DFT results

Pt3TeSe5, ultrathin sheet by vdW-DF3-opt2 (remark: doubtful) => EA 4.67 eV
RbAlS2 (110) surface (Ama2), 7.8-Å-thick slab by r2SCAN => EA 2.47 eV
HgZn4S4Se (100) surface (Imm2), 5.8-Å-thick slab by HSE06 => EA 3.63 eV
Cs2LiIrBr6 (11-20) surface (P-3m1), 11.2-Å-thick slab by HSE06 => EA 3.19 eV
GaAl2As3 (100) surface (Pmn21), 4.0-Å-thick slab by HSE06 => EA 3.47 eV
K2BeO2 (010) surface (P21/c), 11.5-Å-thick slab by r2SCAN => EA 1.00 eV
CsLiCu2Br4 (001) surface (I222), 13.5-Å-thick slab by HISS+SOC => EA 2.41 eV
Rb4SSe (101) surface (P4/mmm), 13.5-Å-thick slab by HISS => EA 0.85 eV
ZrSnS2Se2 (Cm), ultrathin sheet, layer number N = 1 by r2SCAN (remark: doubtful) => EA 6.25 eV
K2CuCoH6 (11-20) surface (P-3m1), 11.1-Å-thick slab by HSE06 => EA 1.57 eV
SrRuPb2O6 (001) surface (P21/c), 4.1-Å-thick slab by r2SCAN => EA 4.14 eV
AgBi2Se3Cl (010) surface (P21/m), 8.2-Å-thick slab by MS1 => EA 4.20 eV